Calculated properties

Ag (silver) [No. 225], one carbon atom captured by a single vacancy, C next to 6 Ag / r2SCAN (remark: not checked against measurements; a site further from the vacancy may bind it more) / interstitial C–vacancy binding energy without zero-point correction (positive = attractive): 0.07 eV / ZPE-corrected binding energy of interstitial carbon to the vacancy (positive for attraction): 0.06 eV